First-principles data

compound & functional & remark & log10 of the desorption rate constant in s⁻¹ (200 °C) & log10 of the desorption rate constant in s⁻¹ (300 °C) & log10 of the desorption rate constant in s⁻¹ (400 °C) \\
\hline
Mo(110) with adsorbed CF$_2$O & detailed balance with unit sticking on r2SCAN+rVV10//rev-vdW-DF2 & the same calculation in rev-vdW-DF2 missed its lab check on binding energies; some starts fell apart, so it may be short-lived & -0.9 & 2.2 & 4.3 \\
HCl* on Co/Si-terminated CoSi$_2$(110) & detailed balance with unit sticking on rev-vdW-DF2 & this method missed its lab check on binding energies & 11.7 & 12.0 & 12.2 \\
Ru(0001) with adsorbed CH$_3$CH$_2$CH$_3$ & detailed balance with unit sticking on r2SCAN+rVV10//rev-vdW-DF2 & the same calculation in rev-vdW-DF2 missed its lab check on binding energies & 9.7 & 10.6 & 11.2 \\
AlF* on Al/Co-terminated CoAl(110) & detailed balance with unit sticking on RPBE//rev-vdW-DF2 & the same calculation in rev-vdW-DF2 missed its lab check on binding energies & -10.5 & -6.0 & -2.8 \\